{"formula": "unsupported (011) nanosheet comprising 8 cationic layers of m-Hf0.5Zr0.5O2 (P21/c)", "case": "Hf and Zr in alternate planes, at +1.5% biaxial strain, bare", "xc": "HSE06 on r2SCAN+rVV10 geometries", "remark": "not checked against measurements; the k-mesh can miss a band edge", "E_vac − E_CBM(bulk) at the surface with the higher vacuum level [eV]": 1.57, "electron affinity E_vac − EC (bulk EC, lower of the two faces' vacuum levels) [eV]": 1.55}
{"formula": "a free-standing (110) film of 12 cation layers cut from tetragonal (P42/nmc) HfO2", "case": "indexed on a 3.6 × 3.6 × 5.2 Å cell, bare", "xc": "one-shot HSE06 on r2SCAN+rVV10 orbitals and geometries", "remark": "not checked against measurements; it may have no barrier to the lower form; only metastable; the k-mesh can miss a band edge", "depth of the bulk conduction band minimum below the mean vacuum level of the two faces [eV]": 2.60}
{"formula": "unsupported (110) nanosheet comprising 8 cationic layers of orthorhombic Pca21-ZrO2", "case": "polar axis c, with 1 × (O added as a peroxide) on each face per 37 Å² cell", "xc": "one-shot HSE06 on r2SCAN+rVV10 orbitals and geometries", "remark": "not checked against measurements; the k-mesh can miss a band edge", "depth of the bulk conduction band minimum below the mean vacuum level of the two faces [eV]": 1.77}
{"formula": "unsupported (001) thin film of I41/amd anatase TiO2 with a thickness of 6 metal-atom layers", "case": "2×2 cell, with 3 HF taken up on each face per 57 Å² cell", "xc": "r2SCAN+rVV10", "remark": "not checked against measurements; sensitive to the arrangement of H; the k-mesh can miss a band edge", "depth of the bulk conduction band minimum below the mean vacuum level of the two faces [eV]": 5.25}
{"formula": "wurtzite ZnO (10-10) slab model (space group P63mc, 6 cation layers, no substrate)", "case": "at +2% biaxial strain, bare", "xc": "r2SCAN+rVV10", "remark": "not checked against measurements; the k-mesh can miss a band edge", "depth of the bulk conduction band minimum below the mean vacuum level of the two faces [eV]": 5.04}
{"formula": "wurtzite AlN (11-20) slab model (space group P63mc, 10 cation layers, no substrate)", "case": "with 1 H2O taken up on each face per 27 Å² cell", "xc": "one-shot HSE06 on r2SCAN+rVV10 orbitals and geometries", "remark": "not checked against measurements; sensitive to the arrangement of H; the k-mesh can miss a band edge", "depth of the bulk conduction band minimum below the mean vacuum level of the two faces [eV]": 1.33}
{"formula": "(001) slab in vacuum with 6 cation layers cleaved from bulk θ-Al2O3 (space group C2/m)", "case": "indexed on a 11.8 × 2.9 × 5.6 Å cell, 2×1 cell, with 2 NH3 taken up on each face per 34 Å² cell", "xc": "one-shot HSE06 on r2SCAN+rVV10 orbitals and geometries", "remark": "not checked against measurements; sensitive to the arrangement of H; the k-mesh can miss a band edge", "depth of the bulk conduction band minimum below the mean vacuum level of the two faces [eV]": 0.40}